DD-RSH-CAM run on indium(III) antimonide-I, chromium substitutional on indium (CrIn) finished: r_min(Cr–Sb), charge state q = 0 = 2.72 angstrom, off-center displacement of Cr (charge state 0) = 0.01 angstrom, r_min(Cr–Sb), charge state q = -1 = 2.73 angstrom, off-center displacement of Cr (charge state -1) = 0.05 angstrom